orthorhombic RhSi (No. 62), dissolved Au, rich limits set by the pure elements or spontaneous vacancies, ignoring other compounds by PBEsol on r2SCAN geometries (remark: the same calculation in r2SCAN missed its lab check; this route is in doubt) -> equilibrium Ea for Rh-vacancy-assisted diffusion from the ground-state site, Rh-rich 5.71 eV, activation energy for Rh-vacancy-mediated diffusion at equilibrium under Si-rich conditions, referenced to the most stable site 3.84 eV